With LDA, we obtain for a La_Nb center in A15 niobium-three-tin (substitution level 1/24) (remark: doubtful: it includes the strain energy of another functional's geometry) a substitutional energy of 1.69 eV.
With rVV10, we obtain for a W_Ta center in monoclinic Ta2PdS6 (tantalum palladium sulfide) (No. 12) (substitution level 1/6) a mean density of states in a window of roughly ±0.4 eV centred on EF of 0.180 states/eV per atom.
With r2SCAN+D3(BJ), we obtain for an Ag_Ir center (next to 4 Ir and 8 Ta) in orthorhombic intermetallic Ta3WIr4 (No. 47) (substitution level 1/16) a mean density of states in a window of roughly ±0.4 eV centred on EF of 0.573 states/eV per atom.
With LDA, we obtain for an Au_P center (site 4 of 4) in beta-zinc diphosphide (No. 14) (substitution level 1/16) (remark: doubtful: it includes the strain energy of another functional's geometry) a substitutional energy of 2.02 eV.